First-principles data

[r2SCAN] amorphous Si16.2Al13.1Mg9.3O61.4 (remark: a learned potential made the glass): dielectric constant κ (static) = 6.60
[r2SCAN+rVV10] amorphous SiBC:H (31 at.% Si, 20 at.% B, 32 at.% C and 17 at.% H, density 1.775 g/cm³) (remark: a learned potential made the glass): E-modulus = 87.5 GPa, bond length averaged over all bonds = 1.861 Å, formation energy relative to the pure elements = 0.240 eV per atom, P = -3.0 GPa
[r2SCAN] a-Si₃₈Te₃₂Sb₃₀ (remark: a learned potential made the glass): dielectric constant κ (static) = 19.6
[r2SCAN with HSE06's shift] amorphous SnGeSe (atomic ratio Sn:Ge:Se = 14:50:36) (remark: a learned potential made the glass): refractive index (1550 nm) = 4.387